Computed values

Compound & Space group & Case & Theory & Remark & Surface energy per unit area [J/m2] \\
\hline
ZrTiO4 & Pmma & (100) surface, 5.8 Å film & PBE & doubtful: it includes the strain energy of another functional's geometry & 0.7 \\
zirconium niobium carbide (ZrNbC$_{2}$) & R-3m, #166 & (11-20) slab, t$_{film}$ = 6.4 Å & MACE-MPA-0 (machine-learned potential) & - & 2.8 \\
Zr$_{2}$NbCN$_{2}$ & Imm2, #44 & (010) slab, t$_{film}$ = 6.8 Å & LDA & doubtful: it includes the strain energy of another functional's geometry & 1.8 \\
TiGeSi & C2/c, #15 & (001) slab, t$_{film}$ = 10.8 Å & r2SCAN+rVV10 & doubtful: it includes the strain energy of another functional's geometry & 2.0 \\
CoAl7 & C2/m & (010) surface, 7.1 Å film & EAM (force field) & - & 1.4 \\
molybdenum phosphide (MoP) & P-6m2, #187 & (11-20) slab, t$_{film}$ = 8.1 Å & PBEsol & doubtful: it includes the strain energy of another functional's geometry & 2.7 \\
aluminum nitride (AlN) & F-43m, #216 & (110) slab, t$_{film}$ = 14.0 Å & RPBE & - & 2.3 \\
InBP$_{2}$ & P3m1, #156 & (11-20) slab, t$_{film}$ = 5.4 Å & PET-OMat-S (machine-learned potential) & - & 0.2 \\
Ge$_{4}$Si$_{3}$C & P3m1, #156 & (11-20) slab, t$_{film}$ = 5.7 Å & PBE & - & 0.7 \\
γ-CuBr & F-43m, #216 & (110) slab, t$_{film}$ = 6.1 Å & r2SCAN & - & 0.0 \\
TiSiC$_{2}$ & P3m1, #156 & (11-20) slab, t$_{film}$ = 4.8 Å & WC & doubtful: it includes the strain energy of another functional's geometry & 2.4 \\
hafnium molybdenum silicide (HfMoSi) & Pnma, #62 & (010) slab, t$_{film}$ = 5.2 Å & MACE-MPA-0 (machine-learned potential) & - & 2.6 \\